Computed values

F<sub>5</sub>OV<sub>2</sub> in #1 / r2SCAN+U / n-type DOS effective mass: 12 m_0 / CB effective density of states at 300 K: 9.9e+20 cm^-3 / energy separation to the next conduction band of the same spin: 0.37 eV / exchange splitting between the conduction band minima of the two spin channels: 1.01 eV / hole effective mass m<sub>h</sub>*: 6.9 m_0 / m*<sub>DOS</sub>,h: 7.8 m_0
Fe<sub>9</sub>Nb<sub>2</sub>Zr in #166 / DFT-r2SCAN / average Bader charge of Zr: 1.62 e / average Bader charge of Nb: 0.90 e / average Bader charge of Fe: -0.38 e